(100) orthorhombic Ru₂AlP surface (Cmcm), 6.1-Å-thick slab
functional: r²SCAN+rVV10
work function: 4.55 eV

(101̄1) rhombohedral Sc₄HfAl₂ surface (R3̄m), 4.1-Å-thick slab
functional: hybrid DFT (HSE06)
work function: 3.42 eV

(101̄0) hexagonal Sc₃AgAl₃Ge₂ surface (P6̄2m), 17.5-Å-thick slab
functional: vdW-DF3-opt2
work function: 3.53 eV

Y4NbN5 (I4), (110) surface, 10.6 Å film
functional: DFT-PBEsol
work function: 1.76 eV

(110) tetragonal In₂GeSTe₂ surface (I4mm), 8.9-Å-thick slab
functional: DFT-PBEsol
remark: doubtful: the cell's symmetry or starting geometry may have kept it from a lower structure
work function: 4.36 eV

(112̄0) trigonal TaMoN₂ surface (P3̄m1), 5.7-Å-thick slab
functional: DFT-PBEsol
work function: 3.80 eV

MnCuGa (P-6m2), (11-20) surface, 6.1 Å film
functional: hybrid DFT (HSE06)
work function: 4.43 eV

(100) tetragonal ZrNi₂In₅ surface (I4/mmm), 4.3-Å-thick slab
functional: DFT-PBEsol
work function: 4.18 eV

orthorhombic dinickel boride (Ni₂B) (Pnma), (001) face, 6.2-Å-thick slab
functional: HSE12
work function: 4.88 eV

HfZrTa₂Si₂, thin (100)-oriented layer, about 8 Å thick, with titanium in place of the outermost tantalum
functional: DFT-PBEsol
work function: 4.04 eV

BaAg, (010) film, about 10 Å thick, with Au for the outermost Ag
functional: DFT (r2SCAN)
work function: 2.43 eV

(100) tetragonal VCr₂Mn surface (I4/mmm), 8.0-Å-thick slab
functional: r²SCAN-L
work function: 4.79 eV

(101) tetragonal SrNi₄Ga₂ surface (I4/mcm), 5.2-Å-thick slab
functional: hybrid DFT (HSE06)
work function: 3.08 eV

(001) tetragonal YNi₄Sn₆ surface (I4̄2m), 9.3-Å-thick slab
functional: r²SCAN+SOC
work function: 4.62 eV

Pt₂Sn₅, thin (101̄1)-oriented layer, about 8 Å thick, with gallium in place of the outermost tin
functional: DFT (r2SCAN)
work function: 4.25 eV

(100) orthorhombic RhAsS surface (Pmn2₁), 9.1-Å-thick slab
functional: DFT (r2SCAN)
work function: 5.12 eV

(100) orthorhombic CaPdBi surface (Pnma), 11.1-Å-thick slab
functional: r²SCAN+SOC
remark: doubtful: the cells may differ in a second way, such as a distortion that only some of them made, so their differences needn't come from the stated change
work function: 3.80 eV

(110) tetragonal TiW₈ surface (I4/mmm), 13.4-Å-thick slab
functional: r²SCAN+rVV10
work function: 4.98 eV

ZrCoSi (P4/nmm), (100) surface, 13.0 Å film
functional: hybrid DFT (HSE06)
work function: 3.84 eV

(112̄0) rhombohedral Ca₄Ag₂ZnGa surface (R3̄m), 7.7-Å-thick slab
functional: GAM
work function: 3.08 eV

rhombohedral hafnium ditelluride (HfTe₂) (R3̄m), nanosheet, 1-layer slab
functional: rev-vdW-DF2
remark: doubtful
work function: 4.88 eV

(110) tetragonal TiNbWAl surface (P4mm), 9.2-Å-thick slab
functional: rev-vdW-DF2
work function: 4.88 eV

(110) orthorhombic La₄SbSe₂S surface (Imma), 6.1-Å-thick slab
functional: DFT-PBEsol
work function: 3.02 eV

(110) monoclinic Zr₆C₃N₂ surface (C2/m), 4.7-Å-thick slab
functional: r²SCAN+D3(BJ)
work function: 2.95 eV

(100) orthorhombic ScZr₂In₃ surface (Cmmm), 13.2-Å-thick slab
functional: DFT-PBEsol
work function: 3.90 eV

(001) monoclinic Au₂Ag₃In₂ surface (C2/m), 13.1-Å-thick slab
functional: DFT (r2SCAN)
work function: 4.23 eV

(110) tetragonal Ca₃CuN₂O surface (P4/mmm), 12.3-Å-thick slab
functional: BEEF-vdW
work function: 3.60 eV

(010) orthorhombic TaCo₂B₄ surface (Immm), 7.8-Å-thick slab
functional: BEEF-vdW
work function: 5.20 eV

HgTl, thin (110)-oriented layer, about 11 Å thick, with magnesium in place of the outermost mercury
functional: DFT (r2SCAN)
work function: 3.63 eV

V2Al3, (100) film, about 9 Å thick ({310} on the underlying cubic axes), with Ga for the outermost Al
functional: MS0
work function: 3.90 eV

PdFeOTe (P4/nmm), (101) surface, 3.5 Å film
functional: HISS
remark: doubtful: this k-mesh is coarse for a metal
work function: 5.36 eV

(110) tetragonal RhPd₅ surface (P4/mmm), 5.8-Å-thick slab
functional: hybrid DFT (HSE06)
work function: 5.12 eV